| Compound | Symmetry | System | Functional | Result |
|---|---|---|---|---|
| K$_{2}$Rb$_{2}$SeS | #31 | +1% equibiaxial strain in (010) | DFT-PBEsol | strain energy 0.762 meV per atom; average in-plane normal stress (+ tensile, − compressive) 0.361 GPa |
| RhBaO$_{6}$I | #149 | shear strain of +6.75% between the [11-20] and [0001] directions | DFT-r2SCAN | strain energy 6.961 meV per atom; shear stress τ 2.026 GPa |